DFT results

4H-silicon carbide, selenium substitutional on carbon, lowest-energy structure taken separately for each charge by DD-r²SCAN (remark: its two charges lie on unlike sites or axes; not checked against measurements) => (2+/+) double donor level above the valence band 2.56 eV, pressure coefficient of ε(+2/+1) − EV 5 meV/GPa, shift per unit pressure of the (+2/+1) trap depth measured from the conduction band edge, EC − ET -2 meV/GPa
wurtzite gallium nitride, ruthenium substitutional on gallium, net spin moment: 1 μB for charge 0, 2 μB for charge -1, metastable defect configuration for charge -1 by DD-r²SCAN (remark: a lower electronic state was found) => (0/-) acceptor level above the valence band 3.19 eV, (0/-) acceptor level below the conduction band 0.50 eV